Simulation summary

Task: estimate the r2SCAN+rVV10 result for the (010) face of Ba2 S4 Sn1 (Ama2) (terminated by a half layer of Ba, with S beneath).
Answer: tensile surface stress averaged over directions 0.1 N/m

Task: estimate the r2SCAN+rVV10 result for the (100) face of B1 S4 Sb1 Sn1 (P21) (terminated by a half layer of S, with B beneath).
Answer: tensile surface stress averaged over directions -0.1 N/m

Task: estimate the DFT-r2SCAN result for the (100) face of Al2 C1 Nb3 (P4132) (terminated by a half layer of NbC, with Al beneath).
Answer: tensile surface stress averaged over directions 1.7 N/m

Q: What does DFT-r2SCAN give for the (110) face of rock-salt InAs (InAs-terminated, with InAs beneath)?
A: The tensile surface stress averaged over directions is 1.0 N/m.

Task: estimate the DFT-r2SCAN result for the (100) face of C5 Y4 (Pbam) (Y-terminated, with C beneath).
Answer: tensile surface stress averaged over directions -0.2 N/m

Task: estimate the DFT-r2SCAN result for the (10-10) surface of Ba6PdAg (P-31c) (ending in half a plane of Ba4Pd2 over Ba4Ag).
Answer: tensile surface stress averaged over directions 0.1 N/m

Q: What does DFT-r2SCAN give for the (010) face of B4 W1 Y1 (Pbam) (B-terminated, with B and Y beneath)?
A: The tensile surface stress averaged over directions is 0.0 N/m.

Task: estimate the DFT-r2SCAN result for the (130) face of Ba3 O4 Sr1 (Cmmm) (terminated by a half layer of Ba, with O beneath).
Answer: tensile surface stress averaged over directions 0.6 N/m